r2SCAN+rVV10 predicts that MoOCl4 on O-terminated TiN(111), with 1 ML O in the next-layer N sites and 1/3 of the O atoms capped by H (coverage 1.08 × 10¹⁴ cm⁻², molecular state) (remark: an idealized termination; a bond of the surface opens) has a shortest bond from adsorbate Cl to surface Ti of 2.39 Å, a shortest bond from adsorbate O to surface Ti of 1.91 Å, a shortest hydrogen bond (O-H···O, from the surface's H to the acceptor) of 1.61 Å, a largest change in Mo-Cl bond length on adsorption of 0.321 Å and a largest change in Mo-O bond length on adsorption of 0.214 Å. optB88-vdW gives NbCl5 adsorbed on bare C54-TiSi2(001) (coverage 0.64 per nm², intact) (remark: the thin slab distorts; the surface is metastable, as it has a lower form) a shortest bond from adsorbate Cl to surface Ti of 2.38 Å.